Computed values

Q: What does r2SCAN with HSE06's shift give for a-Ge-S-As-Se (26 at.% S, 22 at.% As and 21 at.% Se, balance Ge) (remark: a learned potential made the glass)?
A: The refractive index at a wavelength of 1550 nm is 2.908.